derived from AMSET without the carriers' screening of phonons (r²SCAN's bands fitted to HSE06's, with spin-orbit coupling), and from the phonons' Boltzmann equation (r²SCAN+rVV10) run on orthorhombic BaSrZnP₂ (#36) finished: peak n-type ZT at 900 K with the lattice thermal conductivity scaled from 300 K = 0.76
derived from AMSET without the carriers' screening of phonons (r²SCAN's bands fitted to HSE06's, with spin-orbit coupling), and from the phonons' Boltzmann equation (r²SCAN+rVV10) run on tetragonal YAgTe₂ (#113) finished: peak n-type ZT at 900 K with the lattice thermal conductivity scaled from 300 K = 1.66
derived from AMSET without the carriers' screening of phonons (r²SCAN's bands fitted to HSE06's, with spin-orbit coupling), and from the phonons' Boltzmann equation (r²SCAN+rVV10) run on rhombohedral PbSnO₃ (#148) finished: peak n-type ZT at 900 K with the lattice thermal conductivity scaled from 300 K = 0.21
derived from AMSET without the carriers' screening of phonons (r²SCAN's bands fitted to HSE06's, with spin-orbit coupling), and from the phonons' Boltzmann equation (r²SCAN) run on rhombohedral Zn₃InAlO₆ (#160) finished: peak n-type ZT at 900 K with the lattice thermal conductivity scaled from 300 K = 0.0247
derived from AMSET without the carriers' screening of phonons (r²SCAN's bands fitted to HSE06's, with spin-orbit coupling), and from the phonons' Boltzmann equation (r²SCAN) run on In2Ga4O9 (C2/m), temperature: 900, bands: hse06, carriers: electrons, doping: 19 finished: peak n-type ZT at 900 K with the lattice thermal conductivity scaled from 300 K = 0.0558
derived from AMSET without the carriers' screening of phonons (r²SCAN's bands fitted to HSE06's, with spin-orbit coupling), and from the phonons' Boltzmann equation (r²SCAN) run on monoclinic SrBiO₃ finished: peak n-type ZT at 900 K with the lattice thermal conductivity scaled from 300 K = 0.413
derived from AMSET without the carriers' screening of phonons (r²SCAN's bands fitted to HSE06's, with spin-orbit coupling), and from the phonons' Boltzmann equation (r²SCAN+rVV10) run on rhombohedral HgZnSeS (#160) finished: peak n-type ZT at 900 K with the lattice thermal conductivity scaled from 300 K = 0.62
derived from AMSET without the carriers' screening of phonons (r²SCAN's bands fitted to HSE06's, with spin-orbit coupling), and from the phonons' Boltzmann equation (r²SCAN) run on monoclinic Cu₂InAlSe₂S₂ (#5) finished: peak n-type ZT at 900 K with the lattice thermal conductivity scaled from 300 K = 0.362